Simulation summary

compound  symmetry  method  vt (polycrystal) [km s⁻¹]  Debye temperature from elastic constants [K]
Ti4Ir2Co  R-3m  PBEsol  2.430  327.1
Rh2AgAu3Zn6  I4mm  r²SCAN  1.824  249.2